r2SCAN gives the ordered Ta0.2Nb0.8Mo (110) surface (P4/mmm) (9.0 Å slab) an avg. NN distance rNN of 2.722 Å, a height difference between the highest and lowest nuclei in the film of 6.734 Å and a closest atom–atom distance of 2.701 Å.

r2SCAN predicts that a sheet of Co2NiTe6 (P-31m) (1 layer) (remark: doubtful: the k-mesh, or the interpolation on it, may be too coarse) has a density of states within about 0.2 eV of the Fermi energy of 0.369 states/eV per atom.

LDA gives a neutral Va(Tl) center in thallium(I) periodate (I4_1/a) (24 atoms per supercell, pure elements as reference) (remark: doubtful: it includes the strain energy of another functional's geometry) a defect formation enthalpy ΔHf of 3.51 eV.

r2SCAN gives the (010) surface of W2Mo2Co (Cm) (9.4 Å film) a total magnetic moment per atom of 0.32 μB/atom.

PBEsol gives D022 niobium trialuminide a density of states within about 0.4 eV of the Fermi energy of 0.179 states/eV per atom.

r²SCAN+D3(BJ) gives a neutral B(i) center in ScGe3 (Cmcm) (32-atom host supercell) a density of states within about 0.4 eV of the Fermi energy of 0.268 states/eV per atom.

HSE06 gives the magnesium sulphate (100) surface (I4_1/amd) (9.9 Å slab) an E_vac − E_VBM of 9.08 eV.

HSE06 gives the Fe2Ge (101) surface (I4/mmm) (11.3 Å slab) (remark: doubtful: it includes the strain energy of another functional's geometry) a surface energy of 1.30 J m-2.